DFT results

With RPBE on rescaled r2SCAN geometries, we obtain for chlorine in an interstitial position (Cl$_{i}$) in Rh in Fm$\bar{3}$m (under 1 bar each of HCl and H2, if no compound forms) (remark: not checked against measurements; the small cell strains the interstitial, raising its energy) a log₁₀ c$_{eq}$ (dissolved Cl atoms per host atom, T = 100 °C) of -89.8, a log₁₀ c$_{eq}$ (dissolved Cl atoms per host atom, T = 400 °C) of -52.2 and a log₁₀ c$_{eq}$ (dissolved Cl atoms per host atom, T = 800 °C) of -34.8.
Calculations on chlorine in an interstitial position (Cl$_{i}$) in IrAl in Pm$\bar{3}$m (under 1 bar each of HCl and H2, if no compound forms) with PBEsol on rescaled r2SCAN geometries (remark: not checked against measurements; the real crystal is probably full of vacancies, unlike this ideal one; the small cell strains the interstitial, raising its energy) yield a log₁₀ c$_{eq}$ (dissolved Cl atoms per host atom, T = 100 °C) of -123.0, a log₁₀ c$_{eq}$ (dissolved Cl atoms per host atom, T = 400 °C) of -70.3 and a log₁₀ c$_{eq}$ (dissolved Cl atoms per host atom, T = 800 °C) of -45.8.
Calculations on chlorine in an interstitial position (Cl$_{i}$) in NiAl in Pm$\bar{3}$m (under 1 bar each of HCl and H2, if no compound forms) with PBEsol on rescaled r2SCAN geometries (remark: not checked against measurements; the small cell strains the interstitial, raising its energy) yield a log₁₀ c$_{eq}$ (dissolved Cl atoms per host atom, T = 100 °C) of -87.2, a log₁₀ c$_{eq}$ (dissolved Cl atoms per host atom, T = 400 °C) of -50.4 and a log₁₀ c$_{eq}$ (dissolved Cl atoms per host atom, T = 800 °C) of -33.2.
Calculations on vacancy-trapped chlorine in Ni in Fm$\bar{3}$m (ferromagnetic, vacancies in equilibrium, under 1 bar of Cl2, if no compound forms) with RPBE (remark: not checked against measurements) yield a log₁₀ c$_{eq}$ (dissolved Cl atoms per host atom, T = 100 °C) of -37.3, a log₁₀ c$_{eq}$ (dissolved Cl atoms per host atom, T = 400 °C) of -21.9 and a log₁₀ c$_{eq}$ (dissolved Cl atoms per host atom, T = 800 °C) of -14.7.
Calculations on chlorine in an interstitial position (Cl$_{i}$) in Ru in P6$_{3}$/mmc (under 1 bar each of HCl and H2, if no compound forms) with DFT-r2SCAN (remark: not checked against measurements; the small cell strains the interstitial, raising its energy) yield a log₁₀ c$_{eq}$ (dissolved Cl atoms per host atom, T = 100 °C) of -110.9, a log₁₀ c$_{eq}$ (dissolved Cl atoms per host atom, T = 400 °C) of -63.9 and a log₁₀ c$_{eq}$ (dissolved Cl atoms per host atom, T = 800 °C) of -42.0.
Calculations on chlorine in an interstitial position (Cl$_{i}$) in TaN in P$\bar{6}$2m (Cl takes a site of N and pushes that atom out, under 1 bar of Cl2, if no compound forms) with PBEsol on rescaled r2SCAN geometries (remark: not checked against measurements; the small cell strains the interstitial, raising its energy) yield a log₁₀ c$_{eq}$ (dissolved Cl atoms per host atom, T = 100 °C) of -91.7, a log₁₀ c$_{eq}$ (dissolved Cl atoms per host atom, T = 400 °C) of -53.0 and a log₁₀ c$_{eq}$ (dissolved Cl atoms per host atom, T = 800 °C) of -34.9.
Calculations on chlorine in an interstitial position (Cl$_{i}$) in Mo$_{3}$Al in Pm$\bar{3}$n (under 1 bar each of HCl and H2, if no compound forms) with r2SCAN+rVV10 on rescaled r2SCAN geometries (remark: not checked against measurements) yield a log₁₀ c$_{eq}$ (dissolved Cl atoms per host atom, T = 100 °C) of -103.6, a log₁₀ c$_{eq}$ (dissolved Cl atoms per host atom, T = 400 °C) of -59.8 and a log₁₀ c$_{eq}$ (dissolved Cl atoms per host atom, T = 800 °C) of -39.4.
Calculations on chlorine in an interstitial position (Cl$_{i}$) in W in Im$\bar{3}$m (under 1 bar each of HCl and H2, if no compound forms) with PBEsol on rescaled r2SCAN geometries (remark: not checked against measurements) yield a log₁₀ c$_{eq}$ (dissolved Cl atoms per host atom, T = 100 °C) of -123.0, a log₁₀ c$_{eq}$ (dissolved Cl atoms per host atom, T = 400 °C) of -70.4 and a log₁₀ c$_{eq}$ (dissolved Cl atoms per host atom, T = 800 °C) of -45.9.
Calculations on chlorine in an interstitial position (Cl$_{i}$) in Al$_{3}$Sc in Pm$\bar{3}$m (under 1 bar of Cl2, if no compound forms) with PBEsol on rescaled r2SCAN geometries (remark: not checked against measurements) yield a log₁₀ c$_{eq}$ (dissolved Cl atoms per host atom, T = 100 °C) of -46.4, a log₁₀ c$_{eq}$ (dissolved Cl atoms per host atom, T = 400 °C) of -27.3 and a log₁₀ c$_{eq}$ (dissolved Cl atoms per host atom, T = 800 °C) of -18.3.
With r2SCAN+rVV10 on rescaled r2SCAN geometries, we obtain for chlorine in an interstitial position (Cl$_{i}$) in RuAl in Pm$\bar{3}$m (under 1 bar of Cl2, if no compound forms) (remark: not checked against measurements) a log₁₀ c$_{eq}$ (dissolved Cl atoms per host atom, T = 100 °C) of -66.1, a log₁₀ c$_{eq}$ (dissolved Cl atoms per host atom, T = 400 °C) of -38.8 and a log₁₀ c$_{eq}$ (dissolved Cl atoms per host atom, T = 800 °C) of -26.1.